DFT results

Task: estimate the r²SCAN result for CeY2NpO8 (#47).
Answer: minimum Np–O interatomic distance 2.14 Å, minimum Ce–O interatomic distance 2.32 Å and minimum Y–O interatomic distance 2.32 Å

Q: What does r²SCAN give for Mn2IrAl (#216)?
A: The minimum Mn–Al interatomic distance is 2.62 Å, the minimum Mn–Ir interatomic distance is 2.62 Å and the first-neighbor distance r(Mn–Mn) is 2.62 Å.

Task: estimate the r²SCAN+U result for Li4Ni2OF7 (#8).
Answer: minimum Li–F interatomic distance 1.88 Å and minimum Ni–O interatomic distance 1.89 Å

Q: What does r²SCAN give for Sc3RhO (#63)?
A: The minimum Sc–O interatomic distance is 2.21 Å and the minimum Sc–Rh interatomic distance is 2.71 Å.

Q: What does r²SCAN give for LiCaP (#62)?
A: The minimum Li–P interatomic distance is 2.55 Å and the minimum Ca–P interatomic distance is 2.92 Å.

Q: What does r²SCAN give for Hf2AgAu (Pmma)?
A: The minimum Hf–Au interatomic distance is 2.84 Å and the first-neighbor distance r(Ag–Ag) is 2.86 Å.

Task: estimate the r²SCAN result for CoFe2Se4 (#8).
Answer: minimum Fe–Se interatomic distance 2.40 Å and minimum Co–Se interatomic distance 2.42 Å

Q: What does r²SCAN give for Fe5Pt6Ge (#71)?
A: The minimum Fe–Pt interatomic distance is 2.59 Å, the minimum Pt–Ge interatomic distance is 2.64 Å and the first-neighbor distance r(Fe–Fe) is 2.67 Å.